According to GGA-PBEsol, Mg6S5Se (space group P3m1) has a lattice constant a of 4.033 Å and a lattice constant c of 19.69 Å.

At the GGA-PBE level, neutral V_Fe (next to 4 B, 4 Co and 7 Fe) in orthorhombic Fe₃CoB₂ (space group Fmm2) (36-atom supercell, referenced to the pure elements) shows a formation energy of 1.88 eV.

At the PBE+D3(BJ) level, monoclinic Ti₃F₆Br₄Cl₂ (space group C2/m) shows a density of 2.972 g/cm³, a mean distance to the nearest neighbour of 2.108 Å, a lattice constant a of 8.727 Å, a lattice constant b of 15.84 Å, a lattice constant c of 5.520 Å and a β of the conventional cell of 108.4 °.

According to GGA-PBE, Co_Cu in trigonal AuCuSb₂ (space group P3̄m1) (1-in-9 replacement) (remark: doubtful: the average over energy may be far from the value at the Fermi level itself, and can even change the other way) has a density of states within about 0.4 eV of the Fermi level of 0.390 states/eV per atom.

At the GGA-PBE level, neutral V_Ge (site 8 of 8) in monoclinic SnSi₃Ge₄ (space group Cm) (cell size N_atoms = 48) shows a mean outward shift of the defect site's first shell of neighbours of -0.480 Å and a largest shift of a host atom of 0.527 Å.

According to r²SCAN+SOC, tetragonal Nb₄CN₂(100) (space group I4̄m2) (4.4 Å thick film) has a work function of 3.22 eV.

At the GGA-PBEsol level, O_N (site 1 of 2) in phenacite-type germanium(IV) nitride (O doping level: 12.5%) shows a computed widest gap near the Fermi level of 0.982 eV and a computed gap between filled and empty levels of 0.000 eV.

At the GGA-PBEsol level, a slab cut parallel to the (101̄0) plane of zirconium mononitride (≈8 Å thick, Zr → Hf substitution at the outermost Zr sites) shows a mean distance to the nearest neighbour of 2.214 Å, a height between the outermost atoms of 6.810 Å and a distance from a replaced site to the nearest atom of the rest of the film of 2.171 Å.

At the MACE-MPA-0 (machine-learned potential) level, rhombohedral HfNbCN(112̄0) (space group R3m) (4.7 Å thick film) shows a surface energy of 2.71 J/m².

At the GGA-PBEsol level, orthorhombic GeSiO₄(010) (space group Cmmm) (15.3 Å thick film) shows a mean distance to the nearest neighbour of 1.802 Å, a distance between the film's outermost nuclei of 14.64 Å and a shortest distance between two atoms of 1.702 Å.

According to GGA-PBE, wurtzite cuprous chloride(112̄0) (3.8 Å thick film) has an electron affinity of 3.23 eV.

At the r²SCAN+D3(BJ) level, a neutral W vacancy (next to 6 S) in WSeS (space group P-3m1) (36-atom cell) shows a mean outward shift of the defect site's first shell of neighbours of 0.040 Å and a largest shift of a host atom of 0.319 Å.